Calculated properties

UPO (No. 129)
functional: AM05+U+SOC
remark: doubtful
density of states within about 0.2 eV of the Fermi level: 0.449 states/eV per atom

ZrPt$_{5}$Cu$_{2}$ (No. 139)
functional: WC
density of states within about 0.2 eV of the Fermi level: 0.494 states/eV per atom

HfPtVS$_{6}$ (No. 149), at the lattice parameters of HfZrVS$_{6}$
functional: vdW-DF-C09
density of states within about 0.2 eV of the Fermi level: 0.429 states/eV per atom
spin polarisation near the Fermi level: 98.56 %
largest spin moment on one atom: 1.156 μB

GeTiSe3 (R-3), at 1.5 GPa
functional: rev-vdW-DF2
density of states within about 0.2 eV of the Fermi level: 0.556 states/eV per atom
largest spin moment on one atom: 0.000 μB

RuAl$_{3}$ (No. 194), (11$\bar{2}$0) biaxial strain, ε = +1%
functional: r2SCAN+rVV10
density of states within about 0.2 eV of the Fermi level: 0.241 states/eV per atom

V$_{4}$ZnAlC$_{2}$ (No. 187), +3% strain along [1$\bar{1}$00], no Poisson relaxation
functional: r2SCAN+D3(BJ)
density of states within about 0.2 eV of the Fermi level: 0.590 states/eV per atom
energy relative to the unstrained cell: 11.09 meV/atom
uniaxial stress, positive in tension: 10.01 GPa

Fe3CoN4 (P-43m), +1% biaxial strain in the (001) plane
functional: LAK
density of states within about 0.2 eV of the Fermi level: 0.375 states/eV per atom

RuCo$_{2}$NiGe$_{2}$ (No. 156)
functional: GAM
density of states within about 0.2 eV of the Fermi level: 0.906 states/eV per atom
spin polarisation near the Fermi level: -36.61 %
largest spin moment on one atom: 0.946 μB

CsCl-type PdIn, +3.6% (110) biaxial strain, out-of-plane dimension fixed
functional: GAM
density of states within about 0.2 eV of the Fermi level: 0.383 states/eV per atom
mean Fermi velocity: 9.398 10⁵ m/s
energy relative to the unstrained cell: 31.61 meV/atom
mean in-plane stress, positive in tension: 7.217 GPa

Sc2TlSe (R3m)
functional: rSCAN
density of states within about 0.2 eV of the Fermi level: 0.634 states/eV per atom
mean Fermi velocity: 3.511 10⁵ m/s

WPd$_{2}$Au (No. 166)
functional: DFT-HSE06
density of states within about 0.2 eV of the Fermi level: 0.640 states/eV per atom
mean Fermi velocity: 5.740 10⁵ m/s
elastic constant C11: 245.6 GPa
elastic constant C12: 263.5 GPa
elastic constant C13: 116.0 GPa
elastic constant C33: 304.9 GPa

Fe$_{2}$Pt$_{2}$Ni$_{3}$ (No. 65)
functional: DFT-r2SCAN
density of states within about 0.2 eV of the Fermi level: 0.770 states/eV per atom
spin polarisation near the Fermi level: -63.58 %
largest spin moment on one atom: 2.983 μB

Sc$_{4}$RhAg$_{3}$ (No. 123)
functional: MS-B86bl
density of states within about 0.2 eV of the Fermi level: 0.776 states/eV per atom

Hg$_{2}$MgTe$_{3}$ (No. 164)
functional: LAK
density of states within about 0.2 eV of the Fermi level: 0.638 states/eV per atom

Zr4Cr2IrRh (P4/mmm)
functional: PBEsol+SOC
density of states within about 0.2 eV of the Fermi level: 0.758 states/eV per atom
largest spin moment on one atom: 1.095 μB
largest orbital moment on one atom, in size: 0.012 μB

NbCo (No. 166)
functional: MS-PBEl
density of states within about 0.2 eV of the Fermi level: 0.860 states/eV per atom
mean Fermi velocity: 4.429 10⁵ m/s
spin polarisation near the Fermi level: -7.85 %
largest spin moment on one atom: 1.598 μB

TiCrPd4 (C2/m)
functional: AM05
remark: not the ground state
density of states within about 0.2 eV of the Fermi level: 0.767 states/eV per atom
spin polarisation near the Fermi level: 7.88 %
largest spin moment on one atom: 2.564 μB

Sr$_{2}$PtAl (No. 160)
functional: DFT-PBEsol
density of states within about 0.2 eV of the Fermi level: 0.826 states/eV per atom
mean Fermi velocity: 4.088 10⁵ m/s

HfZrVSe$_{6}$ (No. 146)
functional: SCAN+rVV10
density of states within about 0.2 eV of the Fermi level: 0.504 states/eV per atom
spin polarisation near the Fermi level: 73.86 %
largest spin moment on one atom: 1.537 μB

In$_{2}$Sb$_{5}$ (No. 166)
functional: DFT-PBEsol
remark: doubtful
density of states within about 0.2 eV of the Fermi level: 0.520 states/eV per atom

HfSnS$_{4}$ (No. 10), at the lattice parameters of SnPtS$_{4}$
functional: r2SCAN+rVV10
density of states within about 0.2 eV of the Fermi level: 0.029 states/eV per atom

VAu$_{2}$ (No. 191), at the lattice parameters of NbAu$_{2}$
functional: OFR2
remark: doubtful: a missing or small moment may come from starting with too little spin, or none
density of states within about 0.2 eV of the Fermi level: 0.729 states/eV per atom
mean Fermi velocity: 3.026 10⁵ m/s
largest spin moment on one atom: 0.002 μB

niccolite (NiAs)
functional: DFT (LDA)
density of states within about 0.2 eV of the Fermi level: 0.551 states/eV per atom
mean Fermi velocity: 5.533 10⁵ m/s

LuCuO3 (Pm-3m)
functional: vdW-DF-cx
density of states within about 0.2 eV of the Fermi level: 0.199 states/eV per atom